First-principles data

amorphous In-Ga-Zn-O (In:Ga:Zn = 3:1:2), O atom (bonded to 1 In, 1 Ga and 1 Zn; 1.62 Å from the defect) at an O vacancy holding two H (charge +2; as one H on metal and a hydroxyl; the missing O was bonded to 2 In, 1 Ga and 1 Zn; nearest metals In at 2.0 Å, In at 2.2 Å, Ga at 2.2 Å, Zn at 2.9 Å and Ga at 3.4 Å)
functional: HSE06 on r2SCAN geometries
remark: such values missed their lab check; a learned potential made the glass
quadrupole coupling C_Q of ¹⁷O: 3.35 MHz

amorphous In-Ga-Zn-O (In:Ga:Zn = 10:1:1), O atom (bonded to 3 In and 1 Zn; 3.34 Å from the defect) at an O vacancy (charge 0; the missing O was bonded to 4 In; nearest metals In at 1.9 Å, In at 2.1 Å, In at 2.3 Å, In at 2.3 Å and In at 3.4 Å)
functional: DFT (r2SCAN)
remark: such values missed their lab check; a learned potential made the glass
quadrupole coupling C_Q of ¹⁷O: 2.35 MHz
field-gradient asymmetry η: 0.82

amorphous In-Ga-Zn-O (In:Ga:Zn = 1:1:2), O atom (bonded to 1 In, 1 Ga and 2 Zn at 1.86 to 2.13 Å), defect-free, melt-quenched sample 4
functional: HSE06 on r2SCAN geometries
remark: such values missed their lab check; a learned potential made the glass
quadrupole coupling C_Q of ¹⁷O: 3.81 MHz

amorphous InGaZnO4 of low density (5.24 g/cm³), O atom (bonded to 1 Ga and 3 Zn at 1.88 to 2.04 Å), defect-free, quenched sample 1
functional: r2SCAN with semicore states
remark: such values missed their lab check; a learned potential made the glass; the sign means little, as η is near 1
quadrupole coupling C_Q of ¹⁷O: 1.92 MHz